Relaxed structures from a DFT study of these cases:
- dicarbonyl(cyclopentadienyl)cobalt adsorbed on a full inhibitor layer of butanethiol (bound by BuSH → C4H9S* + ½ H2; 6.1 per nm²) on bare Co(0001)
- the reaction CoCp(CO)2 → Co(CO)2* + C5H5* (CoCp(CO)2 = dicarbonyl(cyclopentadienyl)cobalt) at a full inhibitor layer of butanethiol (bound by BuSH → C4H9S* + ½ H2; 6.1 per nm²) on bare Co(0001)
- the reaction [C4H9S]* + CoCp(CO)2 → [C4H9S]Co(C5H5)(CO)* + CO (CoCp(CO)2 = dicarbonyl(cyclopentadienyl)cobalt) at a full inhibitor layer of butanethiol (bound by BuSH → C4H9S* + ½ H2; 6.1 per nm²) on bare Co(0001)
- dicarbonyl(cyclopentadienyl)cobalt adsorbed on a full inhibitor layer of butanethiol (bound by BuSH → C4H9S* + ½ H2; 6.1 per nm²), less one molecule per cell, on bare Co(0001)
- the reaction [C4H9S]* + CoCp(CO)2 → [C4H9S]Co(C5H5)(CO)* + CO (CoCp(CO)2 = dicarbonyl(cyclopentadienyl)cobalt) at a full inhibitor layer of butanethiol (bound by BuSH → C4H9S* + ½ H2; 6.1 per nm²), less one molecule per cell, on bare Co(0001)
- the reaction CoCp(CO)2 → Co(C5H5)(CO)* + CO* (CoCp(CO)2 = dicarbonyl(cyclopentadienyl)cobalt) at a full inhibitor layer of butanethiol (bound by BuSH → C4H9S* + ½ H2; 6.1 per nm²), less one molecule per cell, on bare Co(0001)

They can include metastable forms and reference structures, such as a clean host or a free molecule. Learned potentials proposed many of the starting structures, and made any amorphous part.

A slab (C39Co113H77O2S8, net moment 201.7 μB), relaxed in r2SCAN+rVV10 with the first 56 atoms held:
239
Lattice="13.0347 0 0 -6.5174 11.2884 0 0 0 30" pbc="T T F"
Co 3.724 0.537 6
Co 10.242 0.537 6
Co -0.466 1.344 6
Co 6.052 1.344 6
Co 1.862 2.15 6
Co 8.38 2.15 6
Co 4.19 2.957 6
Co 10.707 2.957 6
Co 0 3.763 6
Co 6.517 3.763 6
Co 2.328 4.569 6
Co 8.845 4.569 6
Co -1.862 5.375 6
Co 4.655 5.375 6
Co 0.465 6.182 6
Co 6.983 6.182 6
Co -3.724 6.988 6
Co 2.793 6.988 6
Co -1.397 7.794 6
Co 5.121 7.794 6
Co 0.931 8.601 6
Co 7.448 8.601 6
Co -3.259 9.407 6
Co 3.259 9.407 6
Co -0.931 10.213 6
Co 5.586 10.213 6
Co -5.121 11.02 6
Co 1.397 11.02 6
Co 5.121 0.269 8.001
Co 11.638 0.269 8.001
Co 0.931 1.075 8.001
Co 7.448 1.075 8.001
Co 3.259 1.881 8.001
Co 9.776 1.881 8.001
Co -0.931 2.688 8.001
Co 5.586 2.688 8.001
Co 1.397 3.494 8.001
Co 7.914 3.494 8.001
Co 3.724 4.3 8.001
Co 10.242 4.3 8.001
Co -0.465 5.107 8.001
Co 6.052 5.107 8.001
Co 1.862 5.913 8.001
Co 8.38 5.913 8.001
Co -2.328 6.719 8.001
Co 4.19 6.719 8.001
Co 0 7.526 8.001
Co 6.517 7.526 8.001
Co -4.19 8.332 8.001
Co 2.328 8.332 8.001
Co -1.862 9.138 8.001
Co 4.655 9.138 8.001
Co 0.466 9.945 8.001
Co 6.983 9.945 8.001
Co -3.724 10.751 8.001
Co 2.793 10.751 8.001
Co 3.728 0.546 10.022
Co 10.269 0.555 10.04
Co -0.002 3.765 10.046
Co 6.537 3.778 10.027
Co -3.733 6.991 10.038
Co 5.115 7.815 10.035
Co 3.255 9.402 10.048
Co -0.927 10.207 10.04
Co -5.125 11.034 10.047
Co 1.406 11.021 10.05
Co -0.466 1.34 10.1
Co 6.084 1.348 10.06
Co 1.86 2.149 10.051
Co 8.386 2.139 10.104
Co 4.195 2.988 10.071
Co 10.715 2.957 10.084
Co 2.349 4.567 10.083
Co 8.844 4.574 10.067
Co -1.876 5.371 10.056
Co 4.65 5.369 10.081
Co 0.463 6.195 10.054
Co 6.976 6.2 10.064
Co 2.785 6.989 10.05
Co -1.4 7.792 10.061
Co 0.922 8.593 10.094
Co 7.444 8.614 10.053
Co -3.265 9.396 10.055
Co 5.594 10.22 10.095
Co 5.107 0.291 11.939
Co 3.271 1.879 11.947
Co -0.475 5.082 11.946
Co 2.817 10.786 11.942
Co 0.98 1.079 12.031
Co -0.922 2.688 12.041
Co 5.636 2.704 11.97
Co 1.387 3.488 11.983
Co 7.902 3.483 12.012
Co 10.19 4.281 12.049
Co 6.062 5.087 11.962
Co 1.816 5.915 11.973
Co 8.392 5.953 12.018
Co -2.367 6.695 11.978
Co 4.193 6.766 11.954
Co 6.486 7.555 11.996
Co -4.23 8.338 12.006
Co 4.61 9.139 12.022
Co -1.859 9.167 11.975
Co 7.027 9.978 12.027
Co -3.719 10.765 11.961
Co 11.642 0.25 12.087
Co 9.827 1.843 12.057
Co 2.31 8.363 12.079
Co 0.45 9.965 12.073
Co 7.448 1.046 12.17
Co -0.054 7.524 12.171
Co 3.73 4.37 12.251
C 0.793 8.623 13.379
C -0.081 11.218 13.441
S -1.096 6.365 13.735
S -3.264 9.447 13.746
S 0.5 2.486 13.788
S 4.395 2.824 13.784
S 9.297 3.14 13.821
S 3.155 6.096 13.76
S 7.026 6.305 13.758
S 5.725 10.073 13.829
Co 1.775 10.599 14.051
O 5.655 0.042 14.357
O 0.953 8.756 14.595
H 3.353 0.303 14.858
H 6.475 3.172 14.932
H -1.795 3.97 14.989
H 9.837 0.783 15.081
H 2.22 3.586 15.052
H 8.76 7.227 15.115
C -3.598 10.632 15.14
H 0.169 0.447 15.24
C 1.153 3.449 15.238
C 5.438 3.365 15.215
H 0.662 4.424 15.183
H 9.813 4.997 15.243
H 4.713 7.241 15.156
H -1.274 8.264 15.158
H -4.681 10.723 15.163
C 10.18 3.968 15.25
H 5.31 4.447 15.273
C 3.658 6.991 15.304
C 7.693 7.092 15.287
H 3.067 7.909 15.29
H 7.234 8.081 15.328
C -1.378 7.199 15.358
C 5.893 11.013 15.42
H 11.489 0.281 15.555
H -2.42 6.99 15.606
C 9.128 0.204 15.658
H 7.399 1.602 15.719
C 7.863 0.707 16.095
H 0.574 6.954 16.192
H 5.175 1.572 16.346
H 3.731 9.669 16.309
H 7.808 5.26 16.414
C -3.025 10.099 16.439
H -1.936 10.053 16.352
C 2.859 10.292 16.4
H 1.406 1.757 16.527
H 10.31 2.259 16.546
C 5.022 2.646 16.48
C 0.891 2.724 16.544
H 3.953 5.237 16.521
C 7.397 6.27 16.523
C -0.463 6.749 16.47
H -0.179 2.505 16.641
H 3.946 2.791 16.636
C 9.909 3.275 16.569
H -0.565 5.671 16.624
H 2.354 5.935 16.64
H 6.314 6.145 16.628
C 3.414 6.189 16.566
H -3.376 9.074 16.603
H 5.575 9.214 16.581
H 7.212 9.811 16.63
C 6.168 10.133 16.628
H 8.831 3.158 16.712
C 0.847 11.132 17.067
C 1.781 10.089 17.259
H 3.506 0.675 17.522
H 6.849 2.917 17.584
H -0.648 8.564 17.585
C -3.405 10.951 17.648
H -0.109 11.223 17.565
C 5.785 3.143 17.705
H 2.435 3.723 17.663
H -1.458 4.097 17.664
H -3.986 7.015 17.676
H 4.888 7.268 17.711
H -4.493 11.054 17.699
C 1.365 3.519 17.758
C 10.492 4.002 17.776
H 5.709 4.234 17.756
H 0.878 4.499 17.764
H 10.1 5.024 17.826
C 7.961 6.93 17.779
C 3.844 6.954 17.818
C -0.812 7.496 17.755
H 7.585 7.956 17.846
H 3.263 7.878 17.895
H 1.651 9.253 17.932
C 5.846 10.875 17.925
H 4.789 11.16 17.906
H -0.099 0.518 17.959
H -1.881 7.378 17.965
H 1.064 7.151 18.774
H 5.428 1.451 19.015
H 10.614 2.247 19.041
C 5.282 2.532 19.005
H 7.959 5.141 19.007
C -0.006 7.038 18.959
H -1.805 10.271 18.953
C -2.895 10.358 18.956
H 1.611 1.842 19.115
H 4.214 2.725 19.146
C 1.101 2.809 19.079
C 10.182 3.251 19.066
H 4.315 5.237 19.065
C 3.691 6.133 19.093
C 7.619 6.178 19.057
H -3.301 9.354 19.113
H 0.033 2.626 19.224
H 9.104 3.129 19.199
H 2.66 5.805 19.233
H -0.195 5.986 19.189
H 6.539 6.163 19.224
H 5.563 9.119 19.166
H 7.193 9.793 19.248
C 6.133 10.051 19.173
H -0.251 7.623 19.848
H -3.179 10.974 19.812
H 5.812 2.945 19.867
H 1.455 3.403 19.924
H 10.575 3.77 19.942
H 8.083 6.643 19.928
H 3.979 6.712 19.974
H 5.861 10.599 20.077

A slab (C39Co113H77O2S8, net moment 201.7 μB), relaxed in r2SCAN+rVV10 with the first 56 atoms held:
239
Lattice="13.0347 0 0 -6.5174 11.2884 0 0 0 30" pbc="T T F"
Co 3.724 0.537 6
Co 10.242 0.537 6
Co -0.466 1.344 6
Co 6.052 1.344 6
Co 1.862 2.15 6
Co 8.38 2.15 6
Co 4.19 2.957 6
Co 10.707 2.957 6
Co 0 3.763 6
Co 6.517 3.763 6
Co 2.328 4.569 6
Co 8.845 4.569 6
Co -1.862 5.375 6
Co 4.655 5.375 6
Co 0.465 6.182 6
Co 6.983 6.182 6
Co -3.724 6.988 6
Co 2.793 6.988 6
Co -1.397 7.794 6
Co 5.121 7.794 6
Co 0.931 8.601 6
Co 7.448 8.601 6
Co -3.259 9.407 6
Co 3.259 9.407 6
Co -0.931 10.213 6
Co 5.586 10.213 6
Co -5.121 11.02 6
Co 1.397 11.02 6
Co 5.121 0.269 8.001
Co 11.638 0.269 8.001
Co 0.931 1.075 8.001
Co 7.448 1.075 8.001
Co 3.259 1.881 8.001
Co 9.776 1.881 8.001
Co -0.931 2.688 8.001
Co 5.586 2.688 8.001
Co 1.397 3.494 8.001
Co 7.914 3.494 8.001
Co 3.724 4.3 8.001
Co 10.242 4.3 8.001
Co -0.465 5.107 8.001
Co 6.052 5.107 8.001
Co 1.862 5.913 8.001
Co 8.38 5.913 8.001
Co -2.328 6.719 8.001
Co 4.19 6.719 8.001
Co 0 7.526 8.001
Co 6.517 7.526 8.001
Co -4.19 8.332 8.001
Co 2.328 8.332 8.001
Co -1.862 9.138 8.001
Co 4.655 9.138 8.001
Co 0.466 9.945 8.001
Co 6.983 9.945 8.001
Co -3.724 10.751 8.001
Co 2.793 10.751 8.001
Co 8.404 2.18 10.023
Co 10.725 2.958 10.044
Co 8.854 4.584 10.025
Co 4.647 5.382 10.044
Co 0.473 6.178 10.041
Co -3.713 6.998 10.025
Co 3.265 9.409 10.044
Co -5.115 11.018 10.042
Co 1.4 11.023 10.025
Co 3.715 0.535 10.08
Co 10.256 0.525 10.078
Co -0.461 1.329 10.109
Co 6.028 1.356 10.053
Co 1.875 2.15 10.056
Co 4.209 2.962 10.096
Co -0.005 3.764 10.067
Co 6.508 3.754 10.069
Co 2.332 4.571 10.063
Co -1.846 5.394 10.072
Co 6.979 6.2 10.091
Co 2.789 7.011 10.052
Co -1.416 7.811 10.055
Co 5.149 7.786 10.09
Co 0.914 8.621 10.068
Co 7.445 8.576 10.098
Co -3.252 9.41 10.082
Co -0.929 10.229 10.077
Co 5.597 10.211 10.053
Co 7.458 1.109 11.89
Co 10.232 4.289 11.931
Co -0.039 7.539 11.935
Co 5.121 0.283 12.021
Co 0.992 1.046 12.015
Co 3.266 1.909 12.026
Co 9.802 1.893 12.001
Co -0.937 2.703 12.041
Co 1.37 3.494 11.995
Co 7.916 3.521 12.036
Co 3.744 4.296 12.01
Co 6.026 5.091 11.965
Co 1.835 5.923 11.99
Co 8.431 5.901 11.973
Co -2.325 6.725 12.034
Co 4.158 6.688 12.001
Co -4.183 8.3 11.989
Co 2.304 8.33 11.978
Co 4.609 9.132 11.966
Co 6.981 9.973 11.983
Co -3.741 10.735 12.034
Co 2.75 10.753 11.993
Co 11.604 0.286 12.115
Co -0.445 5.151 12.053
Co -1.8 9.179 12.053
Co 0.473 10.008 12.095
Co 5.655 2.655 12.194
Co 6.526 7.534 12.287
C 7.353 2.267 13.359
C 1.78 9.66 13.532
S 0.521 2.408 13.739
S 5.898 9.215 13.743
S 3.152 5.622 13.756
S 7.242 5.882 13.793
S -3.195 9.398 13.79
S 4.443 1.802 13.908
S -1.471 5.865 13.925
S 10.278 0.904 14.011
Co 8.068 0.103 14.102
O 2.097 8.599 14.066
O 7.516 2.064 14.558
H 9.653 3.151 14.672
H 11.358 2.813 14.949
H 0.45 7.035 14.858
H -1.019 8.031 14.893
H 4.418 3.936 15.008
C 10.351 2.419 15.082
C -0.617 7.034 15.091
H 3.697 7.561 15.056
H 1.967 3.584 15.24
H 9.098 6.247 15.245
C 3.824 6.498 15.246
H 5.816 11.081 15.193
C 4.798 2.963 15.314
C 0.932 3.252 15.331
H 0.287 4.135 15.34
H 4.891 6.264 15.253
C 6.295 10.106 15.31
H -5.658 10.243 15.292
H -3.627 11.206 15.313
H 5.884 3.007 15.356
C 8.033 6.466 15.363
H 7.901 7.549 15.372
H 0.181 9.888 15.361
C -3.002 10.313 15.397
H -1.96 10.633 15.413
C 0.847 10.554 15.914
H 2.661 9.257 16.154
H 2.037 6.174 16.397
H 1.405 1.508 16.495
H -0.298 1.914 16.486
C 10.026 2.095 16.519
C 0.704 2.351 16.532
H 7.554 4.704 16.501
C 3.119 6.041 16.509
C -0.894 6.582 16.513
H 4.732 9.198 16.452
C 5.804 9.384 16.545
H 9 1.728 16.597
C 4.24 2.507 16.65
C 7.429 5.79 16.578
H 6.349 5.966 16.601
H 6.288 8.404 16.631
H -2.777 8.555 16.623
H -4.405 9.196 16.593
C -3.351 9.486 16.618
C 2.018 10.006 16.584
H 5.896 0.763 16.677
H 4.221 1.418 16.709
H 3.283 4.969 16.652
H -0.48 5.578 16.658
H -1.977 6.471 16.652
H 3.203 2.819 16.759
C 6.783 0.188 16.863
H 10.663 1.281 16.883
H 9.558 4.126 17.012
H -1.808 3.707 17.288
C 10.205 3.33 17.394
H 0.743 7.628 17.462
H -0.748 8.513 17.482
H 6.122 2.793 17.64
C -0.336 7.504 17.592
C 3.605 6.798 17.744
H 3.282 7.84 17.675
H 5.471 11.127 17.744
C 5.073 3.059 17.806
H 5.035 4.154 17.793
H 4.7 6.816 17.751
C 6.064 10.209 17.803
H -5.922 10.527 17.824
C 2.132 10.589 17.821
H -3.614 11.233 17.845
C 0.86 3.098 17.859
H 1.827 3.608 17.896
H 0.11 3.893 17.914
H 9.116 6.093 17.889
C 8.041 6.305 17.879
H 7.953 7.396 17.909
C -3.068 10.282 17.893
H -2.004 10.542 17.918
C 7.553 0.212 17.998
H 2.924 10.421 18.54
H 7.382 0.824 18.874
C 9.897 3.063 18.86
H 8.862 2.736 18.985
C 3.097 6.195 19.045
C -0.641 6.958 18.981
H 1.48 1.396 19.056
H -0.258 1.686 19.065
C 0.717 2.179 19.064
H 7.455 4.615 19.105
C 7.382 5.704 19.113
H -0.184 5.975 19.127
H 2.006 6.168 19.063
H -1.718 6.828 19.124
H 4.671 9.18 19.109
C 5.725 9.462 19.086
H 4.73 1.445 19.205
C 4.621 2.531 19.161
H 3.458 5.172 19.177
H 6.32 5.962 19.158
H 6.309 8.543 19.177
H -2.915 8.594 19.242
H -4.517 9.33 19.206
C -3.447 9.544 19.168
H 10.534 2.267 19.255
H 3.571 2.766 19.353
H 10.051 3.953 19.474
H -0.274 7.621 19.766
H 3.428 6.779 19.907
H 0.813 2.732 20
H 5.211 2.961 19.973
H 7.852 6.066 20.03
H 5.929 10.076 19.965
H -3.195 10.135 20.051

A slab (C38Co113H77OS8, net moment 201.7 μB), relaxed in r2SCAN+rVV10 with the first 56 atoms held:
237
Lattice="13.0347 0 0 -6.5174 11.2884 0 0 0 30" pbc="T T F"
Co 3.724 0.537 6
Co 10.242 0.537 6
Co -0.466 1.344 6
Co 6.052 1.344 6
Co 1.862 2.15 6
Co 8.38 2.15 6
Co 4.19 2.957 6
Co 10.707 2.957 6
Co 0 3.763 6
Co 6.517 3.763 6
Co 2.328 4.569 6
Co 8.845 4.569 6
Co -1.862 5.375 6
Co 4.655 5.375 6
Co 0.465 6.182 6
Co 6.983 6.182 6
Co -3.724 6.988 6
Co 2.793 6.988 6
Co -1.397 7.794 6
Co 5.121 7.794 6
Co 0.931 8.601 6
Co 7.448 8.601 6
Co -3.259 9.407 6
Co 3.259 9.407 6
Co -0.931 10.213 6
Co 5.586 10.213 6
Co -5.121 11.02 6
Co 1.397 11.02 6
Co 5.121 0.269 8.001
Co 11.638 0.269 8.001
Co 0.931 1.075 8.001
Co 7.448 1.075 8.001
Co 3.259 1.881 8.001
Co 9.776 1.881 8.001
Co -0.931 2.688 8.001
Co 5.586 2.688 8.001
Co 1.397 3.494 8.001
Co 7.914 3.494 8.001
Co 3.724 4.3 8.001
Co 10.242 4.3 8.001
Co -0.465 5.107 8.001
Co 6.052 5.107 8.001
Co 1.862 5.913 8.001
Co 8.38 5.913 8.001
Co -2.328 6.719 8.001
Co 4.19 6.719 8.001
Co 0 7.526 8.001
Co 6.517 7.526 8.001
Co -4.19 8.332 8.001
Co 2.328 8.332 8.001
Co -1.862 9.138 8.001
Co 4.655 9.138 8.001
Co 0.466 9.945 8.001
Co 6.983 9.945 8.001
Co -3.724 10.751 8.001
Co 2.793 10.751 8.001
Co 6.052 1.341 10.048
Co 8.406 2.151 10.032
Co 6.521 3.768 10.028
Co 8.859 4.589 10.028
Co 0.478 6.174 10.048
Co -3.717 7.003 10.045
Co 5.133 7.794 10.05
Co 3.264 9.407 10.033
Co -5.107 11.031 10.047
Co 3.734 0.548 10.094
Co 10.26 0.539 10.106
Co -0.464 1.328 10.125
Co 1.871 2.15 10.065
Co 10.718 2.95 10.064
Co 4.192 2.968 10.064
Co -0.008 3.761 10.073
Co 2.333 4.571 10.077
Co -1.846 5.394 10.077
Co 4.666 5.379 10.063
Co 6.989 6.198 10.08
Co 2.793 6.999 10.057
Co -1.41 7.815 10.053
Co 0.916 8.615 10.065
Co 7.454 8.605 10.065
Co -3.251 9.414 10.083
Co -0.928 10.237 10.074
Co 5.598 10.225 10.078
Co 1.399 11.028 10.054
Co 7.927 3.496 11.922
Co 10.223 4.301 11.94
Co -0.043 7.526 11.945
Co 1.004 1.071 12.03
Co 7.448 1.121 11.969
Co 3.272 1.924 12.033
Co -0.961 2.7 12.046
Co 5.629 2.687 11.977
Co 1.358 3.489 12.005
Co 3.747 4.304 12.024
Co 6.077 5.065 11.982
Co 1.849 5.912 12.016
Co 8.423 5.91 11.999
Co -2.336 6.743 12.024
Co 4.175 6.694 12
Co 6.515 7.541 12.048
Co -4.203 8.33 12.003
Co 2.302 8.302 11.962
Co 4.622 9.089 11.963
Co -1.797 9.201 12.043
Co 7.026 9.975 11.997
Co 2.789 10.718 11.985
Co -3.714 10.76 12.025
Co 5.167 0.305 12.067
Co 9.754 1.893 12.063
Co -0.448 5.151 12.058
Co 0.475 9.97 12.071
Co 11.602 0.279 12.182
C 1.847 9.707 13.452
S 4.661 1.833 13.795
S 0.462 2.429 13.771
S 3.189 5.628 13.786
S 7.117 6.19 13.764
S -3.183 9.424 13.786
S 5.725 9.931 13.759
S -1.4 6.006 13.91
Co 8.233 0.183 14.019
O 2.128 8.66 14.048
S 10.004 1.47 14.212
H 5.315 3.961 14.756
H -0.972 8.191 14.835
H 9.301 3.685 14.908
H 0.502 7.204 14.854
H 3.807 7.642 14.958
H 2.862 0.081 15.142
C 5.327 2.939 15.138
H 11.04 3.428 15.07
H 1.973 3.682 15.143
H 9.086 6.527 15.11
C -0.569 7.201 15.062
C 3.879 6.587 15.218
H 6.366 2.62 15.264
C 10.061 2.981 15.263
C 0.938 3.373 15.29
H 0.309 4.267 15.266
H 4.932 6.306 15.257
C 8.027 6.735 15.287
H 7.887 7.817 15.312
H 0.213 10 15.265
C -3.054 10.474 15.315
H -2.005 10.771 15.348
H 11.981 0.344 15.41
C 6.064 10.722 15.395
H -5.913 10.991 15.36
C 0.87 10.677 15.806
H 2.7 9.417 16.068
H 3.563 3.269 16.307
C 4.533 2.78 16.42
H 2.069 6.423 16.37
H 1.388 1.67 16.517
H 7.717 4.983 16.498
C 7.495 6.056 16.532
C 3.142 6.24 16.496
C -0.882 6.778 16.485
H 6.303 8.89 16.513
H 4.672 9.537 16.502
C 2.052 10.172 16.481
H 5.877 0.848 16.561
H 4.301 1.726 16.593
H -0.286 2.188 16.604
C 0.744 2.557 16.553
H 6.405 6.139 16.56
H -1.968 6.663 16.595
H -2.947 8.774 16.63
H -4.532 9.523 16.556
C -3.46 9.74 16.576
C 5.724 9.82 16.561
C 6.807 0.338 16.724
C 9.874 2.595 16.715
H 3.251 5.17 16.69
H -0.464 5.781 16.663
H 10.457 1.691 16.929
H 8.833 2.302 16.882
H 0.717 7.879 17.439
H -0.795 8.73 17.41
H 6.344 3.075 17.537
H -1.7 3.936 17.546
H 9.726 4.606 17.47
C 5.285 3.341 17.628
H 5.244 4.435 17.61
C -0.362 7.735 17.553
H 3.349 8.067 17.611
H 2.881 0.25 17.746
C 10.278 3.689 17.693
C 3.659 7.023 17.701
H 4.755 7.027 17.694
C 2.178 10.807 17.694
C 1.057 3.359 17.814
H 2.084 3.729 17.768
H 0.425 4.252 17.845
H 9.15 6.617 17.804
C 8.056 6.677 17.809
H 7.821 7.745 17.816
C -3.123 10.571 17.814
H -2.051 10.792 17.809
H 11.881 0.154 17.915
C 7.589 0.411 17.854
C 5.983 10.539 17.884
H -6.013 10.885 17.913
H 2.985 10.681 18.405
H 7.417 1.05 18.712
H 4.878 1.73 19.013
C 4.755 2.814 18.956
H 2.067 6.436 19.048
C 3.159 6.457 19.022
C -0.681 7.217 18.95
H 1.516 1.672 19.102
C 0.861 2.548 19.087
H 3.693 3.033 19.085
C 10.038 3.273 19.138
H 7.722 4.952 19.08
C 7.504 6.022 19.067
H 6.419 6.137 19.127
H -0.204 6.249 19.13
H -1.757 7.069 19.08
H 6.282 8.763 19.103
H 4.638 9.384 19.137
C 5.688 9.68 19.107
C -3.492 9.886 19.122
H -0.168 2.191 19.168
H 3.514 5.435 19.174
H -2.967 8.933 19.221
H -4.563 9.683 19.184
H 8.98 3.063 19.314
H 10.587 2.358 19.376
H -0.339 7.908 19.723
H 5.29 3.258 19.799
H 10.351 4.048 19.841
H 3.499 7.059 19.867
H 1.08 3.144 19.975
H 7.937 6.464 19.968
H 5.912 10.218 20.03
H -3.22 10.505 19.979
